{"compound": "Ca24HgSn3O32", "space_group": "Pm-3m", "method": "r2SCANh", "mean atomic volume [A^3/atom]": 14}
{"compound": "NdBi11SbOSe7", "space_group": "Cm, #8", "method": "r²SCAN", "mean atomic volume [A^3/atom]": 31}
{"compound": "CuSc4Nb5O20", "space_group": "P2/c", "method": "r²SCAN", "mean atomic volume [A^3/atom]": 11}
{"compound": "LiAuAl2", "space_group": "Fm-3m, #225", "method": "r²SCAN", "mean atomic volume [A^3/atom]": 15}